AlN, Be atom occupying an Al lattice site paired with a Mg atom occupying an Al lattice site (BeAl–MgAl), charge -1, spin 1/2, about Cs symmetry, nucleus: Al with 4 N at 1.87 to 1.90 Å, 1.9 Å from the atom with the most spin, mean of 2 alike; PBEsol on HSE06 geometries (remark: the isotropic part lacks core polarization); isotropic ²⁷Al HFCC: -18.8 MHz; ²⁷Al dipolar hyperfine coupling b (A$_∥$ = a$_{iso}$ + 2b): 0.59 MHz